We ran DFT-PBEsol on a Re substitutional on Mo in MoW3V3 [P-1] (site fraction 1/4) and found that its D(E) averaged from about 0.4 eV below to about 0.4 eV above EF is 0.679 states/eV per atom.
When As substituting for Sb in Ti2FePtSb2 [Fdd2] (1 in 8) is calculated with hybrid DFT (HSE06) (remark: doubtful: it includes the strain energy of another functional's geometry), the substitution energy is -0.2 eV.
We ran DFT-PBEsol on a (001) film of Fe3Co4 (about 10 Å thick ({100} on the underlying cubic axes), with Mn for the outermost Co) and found that its magnetic moment per atom is 2.7 μ_B/atom.
When a Hf substitutional on Gd in C15 Ir2Gd (site fraction 1/8) is calculated with hybrid DFT (HSE06), the substitution energy is 0.4 eV.
When the (110) AgLaMgCa surface [P4mm] (5.3 Å thin film) is calculated with r2SCAN+SOC, the electron work function is 3.0 eV.
When a neutral missing Ni atom (site 4 of 5) in Ni5PtGeSi5 [Pm] (cell size N_atoms = 24) is calculated with DFT-PBEsol, the D(E) averaged from about 0.4 eV below to about 0.4 eV above EF is 0.309 states/eV per atom.
When the (11-20) surface of MgSc2Pd4Sn [R-3m] (6.8 Å film) is calculated with WC, the D(E) averaged from about 0.2 eV below to about 0.2 eV above EF is 0.561 states/eV per atom.
We ran DFT (r2SCAN) on the (100) Sn4Ir4In2Ba surface [I-42m] (10.6 Å thin film) and found that its electron work function is 4.2 eV.